Simulation summary

PET-OMAD-S (machine-learned potential) predicts that HfRhAl in Pnma has an energy of formation of -0.84 eV/atom.

rev-vdW-DF2 gives an Ir dopant on a Hg site in cinnabar-type mercury selenide (1 in 12) a substitution energy of 0.92 eV.

DFT (r2SCAN) predicts that Ti3Mn3SiAs2 in P-62m, no. 189 (remark: doubtful) has a lattice constant a of 6.479 Å and a lattice constant c of 3.636 Å.

DFT (r2SCAN) gives a neutral Au-site vacancy (9-fold site) in Au2Al in Cmc21, no. 36 (36-atom cell, Al-rich) a defect formation energy of 0.23 eV.